Simulation summary

Nb<sub>7</sub>Ge (space group I4/mmm); r²SCAN+rVV10; mean density of states in a window of roughly ±0.2 eV centred on E<sub>F</sub>: 1.102 states/eV per atom
Ta<sub>3</sub>Ag (space group Pm-3n); MS-B86bl; mean density of states in a window of roughly ±0.2 eV centred on E<sub>F</sub>: 1.476 states/eV per atom
Ca<sub>4</sub>AgO<sub>5</sub> (space group I4/m); r²SCAN+D3(BJ); mean density of states in a window of roughly ±0.2 eV centred on E<sub>F</sub>: 0.485 states/eV per atom
Zr<sub>2</sub>MoSi<sub>2</sub> (space group P4/mbm); GGA-PBEsol; mean density of states in a window of roughly ±0.2 eV centred on E<sub>F</sub>: 0.360 states/eV per atom
In5AsSb4 (space group R3m), +4.5% biaxial strain in the (0001) plane, other dimensions held; GGA-PBEsol; mean density of states in a window of roughly ±0.2 eV centred on E<sub>F</sub>: 0.082 states/eV per atom; strain energy: 40.03 meV atom⁻¹; average in-plane normal stress (+ tensile, − compressive): 3.843 GPa
TaNbCo3Al3 (space group P4mm), -1% biaxial strain in the (001) plane; LDA; mean density of states in a window of roughly ±0.2 eV centred on E<sub>F</sub>: 0.967 states/eV per atom
Ru2TiNiAl4 (space group P4mm); HSE06; mean density of states in a window of roughly ±0.2 eV centred on E<sub>F</sub>: 0.312 states/eV per atom
Ti4GaSn (space group P-6m2), +1% biaxial strain in the (0001) plane; HSE06; mean density of states in a window of roughly ±0.2 eV centred on E<sub>F</sub>: 0.543 states/eV per atom
MgPd5Al4 (space group P4/mmm), -3% biaxial strain in the (100) plane; r²SCAN; mean density of states in a window of roughly ±0.2 eV centred on E<sub>F</sub>: 0.327 states/eV per atom; average in-plane normal stress (+ tensile, − compressive): -4.166 GPa
Pb<sub>2</sub>IrO<sub>4</sub> (space group I4/mmm); GGA-PBEsol; mean density of states in a window of roughly ±0.2 eV centred on E<sub>F</sub>: 0.512 states/eV per atom
SnGeSe<sub>4</sub> (space group C2/m), at the lattice parameters of SnPtSe<sub>4</sub>; r²SCAN+rVV10; mean density of states in a window of roughly ±0.2 eV centred on E<sub>F</sub>: 0.225 states/eV per atom
tetragonal Bi₃KZn₄ (space group P4/mmm, tetragonal); LDA; mean density of states in a window of roughly ±0.2 eV centred on E<sub>F</sub>: 0.175 states/eV per atom
Pt<sub>3</sub>Pd<sub>4</sub>Sn (space group C2/m); optPBE-vdW; mean density of states in a window of roughly ±0.2 eV centred on E<sub>F</sub>: 1.050 states/eV per atom
1T-ZrTe2 (space group P-3m1); GGA-PBEsol; mean density of states in a window of roughly ±0.2 eV centred on E<sub>F</sub>: 0.329 states/eV per atom; mean Fermi speed: 4.413 10⁵ m/s
Rh<sub>2</sub>CoPtAl<sub>4</sub> (space group R-3m); HSE06; mean density of states in a window of roughly ±0.2 eV centred on E<sub>F</sub>: 0.144 states/eV per atom; electron spin polarization in an energy window around E<sub>F</sub>: 25.57 %; maximum local spin moment: 1.670 μ_B
WO<sub>2</sub> (space group I4<sub>1</sub>/amd); GGA-PBEsol; mean density of states in a window of roughly ±0.2 eV centred on E<sub>F</sub>: 0.282 states/eV per atom